[r2SCAN+rVV10] rhombohedral BiInSe2 (R-3m, No. 166): formation energy from the elements = -0.43 eV/atom